Calculated properties

## sodium lithium chromium hydride Na2LiCrH6 (space group Fm-3m, #225)
r²SCAN+SOC results
Cr orbital magnetic moment (spin quantization axis along c): -0.013 μ_B
Cr orbital moment for magnetization along the a axis: -0.013 μ_B

## TiMnCo2Pt2Al2 (space group P-4m2, #115)
r²SCAN+SOC results
Co orbital moment for magnetization along the a axis: 0.028 μ_B
Pt orbital moment for magnetization along the a axis: 0.025 μ_B

## Ti2MnNiPt2Ga2 (space group P-4m2, #115)
r²SCAN+SOC results
Ni orbital moment for magnetization along the a axis: 0.017 μ_B
Ga orbital moment for magnetization along the a axis: 0.002 μ_B

## barium indium osmium oxide Ba2InOsO6 (space group Fm-3m, #225)
r²SCAN+SOC results
Os orbital magnetic moment (spin quantization axis along c): -0.101 μ_B
O orbital magnetic moment (spin quantization axis along c): 0.009 μ_B
Os orbital moment for magnetization along [110]: -0.101 μ_B
O orbital moment for magnetization along [110]: 0.009 μ_B

## FeRu3Ir4 intermetallic (space group C2/m, #12)
r²SCAN+SOC results
Fe orbital magnetic moment (spin quantization axis along [0.09 0 1]): 0.105 μ_B

## ZrFe (space group Pm-3m)
r²SCAN+SOC results
Fe orbital moment for magnetization along the a axis: 0.025 μ_B

## La2Co2SnSi (space group P4mm)
r²SCAN+SOC results
Si orbital magnetic moment (spin quantization axis along c): -0.002 μ_B
Si orbital moment for magnetization along the a axis: 0.002 μ_B

## Sc6MnBi2 intermetallic (space group P-62m, #189)
r²SCAN+SOC results
Mn orbital magnetic moment (spin quantization axis along c): 0.008 μ_B
Bi orbital magnetic moment (spin quantization axis along c): 0.006 μ_B
Mn orbital moment for magnetization along the a axis: 0.008 μ_B
Bi orbital moment for magnetization along the a axis: 0.007 μ_B

## VPd2 intermetallic (space group Immm, #71)
r²SCAN+SOC results
V orbital magnetic moment (spin quantization axis along c): 0.016 μ_B
V orbital magnetic moment (spin quantization axis along [1 0.61 0]): 0.001 μ_B
Pd orbital magnetic moment (spin quantization axis along [1 0.61 0]): 0.004 μ_B

## MoCr2B4 (space group Immm)
r²SCAN+SOC results
Mo orbital magnetic moment (spin quantization axis along [0.83 0 1]): -0.001 μ_B
Cr orbital magnetic moment (spin quantization axis along [0.83 0 1]): -0.003 μ_B
m_orb(Cr) for M ∥ b: 0.000 μ_B

## potassium silver manganese iodide KAgMnI4 (space group I-4, #82)
r²SCAN+SOC results
Mn orbital magnetic moment (spin quantization axis along c): 0.039 μ_B
I orbital magnetic moment (spin quantization axis along c): 0.001 μ_B
Mn orbital magnetic moment (spin quantization axis along [1 0.80 0]): 0.018 μ_B
I orbital magnetic moment (spin quantization axis along [1 0.80 0]): 0.002 μ_B

## manganese tantalum sulfide MnTaS4 (space group P2/m, #10)
r²SCAN+SOC results
Ta orbital magnetic moment (spin quantization axis along [0.53 0 1]): -0.018 μ_B
Ta orbital magnetic moment (spin quantization axis along [1 0 −0.57]): -0.022 μ_B